Computed values

[r²SCAN] HgZn₂N₆F₆ (C2/m): theoretical smallest valence-to-conduction band gap at the same k-point = 3.822 eV
[MACE-MPA-0 (machine-learned potential)] Al₄CuNiCo₂ (Pmm2): Hill shear modulus = 76.29 GPa, isotropic Young's modulus in the Voigt–Reuss–Hill (VRH) scheme = 199.1 GPa, Voigt-Reuss-Hill Poisson ratio ν_VRH = 0.305, longitudinal acoustic velocity (polycrystalline average) = 6.723 km/s, S-wave velocity of the polycrystalline material = 3.563 km/s, elastic-constant Debye temperature T_D = 517.6 K
[WC] LaPdCuZn (R3m), -1.5% biaxial strain in the (0001) plane, other dimensions held: D(E) averaged from about 0.2 eV below to about 0.2 eV above E_F = 0.609 states/eV per atom, average Fermi velocity = 4.903 10⁵ m/s
[GAM] Cu₂LuLaO₄ (P-3m1) (remark: doubtful): hole effective mass m_h* harmonically averaged over directions = 3.224 m_0
[PET-MAD-S 1.6+D3(BJ) (machine-learned potential)] cubic potassium hexafluoroaluminate, Immm starting geometry: E_f = -3.48 eV atom⁻¹ [measured: K3AlF6 (I41/a): formation enthalpy -795 kcal/mol (298 K)]
[HSE06+D3(BJ)] HfTaSnS6 (Cm), on the lattice of HfVSnS6: D(E) averaged from about 0.2 eV below to about 0.2 eV above E_F = 0.146 states/eV per atom
[r²SCAN] AlInScN₃ (P3m1), under uniaxial strain of -1.2% in the [0001] direction: average transverse strain = 0.409 %
[PET-OMat-S (machine-learned potential)] Ba2AgCu4Sb3 (P-4m2): atomic volume = 23.3 Å^3/atom
[BEEF-vdW] GaAlSe3 (Cmc21), -1% uniaxial strain along [001]: theoretical smallest valence-to-conduction band gap at the same k-point = 1.042 eV
[HSE06] wurtzite gallium arsenide (P6₃mc), -3% equibiaxial strain in (11-20): theoretical smallest valence-to-conduction band gap at the same k-point = 1.124 eV, hole effective mass m_h* harmonically averaged over directions = 0.190 m_0, strain energy = 21.79 meV per atom, mean in-plane stress (negative in compression) = -5.140 GPa [measured: unstrained GaAs (F-43m): hole mass 0.51 m_e (density-of-states); unstrained GaAs (zincblende, F-43m): band gap 1.4 eV]
[PBEsol+SOC] Nb₂ZrSiC₄ (P3m1): D(E) averaged from about 0.2 eV below to about 0.2 eV above E_F = 0.219 states/eV per atom
[MACE-MPA-0 (machine-learned potential)] FeHf₂N (R3m): B_0 = 127 GPa
[DSH] AsCl3 (R-3), at 6 GPa: theoretical smallest valence-to-conduction band gap at the same k-point = 5.226 eV
[GGA-PBEsol] Ru₂BiKO₆ (P4/mmm): B_0 = 198 GPa
[HSE06] Pd₂Ca₂TeSeO₁₂ (C2): electron effective mass m* = 2.60 m_0
[optB88-vdW] Pd₂Co₇La₃ (R-3m) (remark: doubtful: it includes the strain energy of another functional's geometry): E_f = -0.13 eV atom⁻¹
[MACE-MPA-0 (machine-learned potential)] TiBaH₄ (R-3m): lowest ω_opt(Γ) (< 0 if imaginary) = 85.31 1/cm
[HSE06] CuTlTe2 (P-4m2): theoretical energy gap = 0.00 eV [measured: CuTlTe2 (phase not stated): band gap 0.9 eV]
[r²SCAN] Ag₂UBa₂S₅ (C2/m) (remark: doubtful): hole effective mass m_h* harmonically averaged over directions = 1.833 m_0
[r²SCAN] HgMg₂SSe₂ (Cmc2₁), same cell size and shape as Cd₂HgSSe₂: theoretical energy gap = 1.79 eV
[GGA-PBEsol] Y6NiGe2 (P-62m), +2% biaxial strain in the (10-10) plane: theoretical energy gap = 0.00 eV
[rSCAN] TiSnPtS6 (P3m1), -1.6% biaxial strain in the (0001) plane: theoretical smallest valence-to-conduction band gap at the same k-point = 0.750 eV
[PET-OMat-S (machine-learned potential)] ZnCaBaP₂ (Cmc2₁) (remark: without LO-TO splitting): maximum zone-center phonon frequency (no LO-TO splitting) = 276 1/cm
[PET-OMat-S (machine-learned potential)] NbTaVN₃ (P3m1): B_0 = 280 GPa